| Formula | Symmetry | System | Functional | Remark | Isotropic ¹⁷⁷Hf hyperfine coupling a [MHz] | Axial ¹⁷⁷Hf hyperfine coupling b (A∥ = a + 2b) [MHz] |
|---|---|---|---|---|---|---|
| o-HfO₂ | No. 29 | Mg on the Hf site, charge -1, spin 1/2, about C1 symmetry, nucleus: Hf with 7 O at 2.02 to 2.26 Å, 2.26 Å from the atom with the most spin | r2SCAN on HSE06 geometries | this charge is never the stable one; the electron may be partly the host's own; the isotropic part lacks core polarization | -15.3 | -0.61 |